{"compound": "low-density amorphous InGaZnO4 (4.75 g/cm³)", "system": "O atom (bonded to 2 In and 2 Zn; 3.20 Å from the defect) at interstitial H (charge -1; as a hydroxyl; nearest metals Zn at 2.5 Å, In at 2.6 Å, Zn at 2.6 Å, In at 3.0 Å and Zn at 3.0 Å)", "method": "r2SCAN meta-GGA", "remark": "such values missed their lab check; a learned potential made the glass; it may ionize in a larger cell; metals trap two of the electrons, and in HSE06 such forms are almost never as stable as charge +1", "¹⁷O QCC (C_Q) [MHz]": 2.91, "asymmetry ηQ of the quadrupole coupling tensor": 0.45}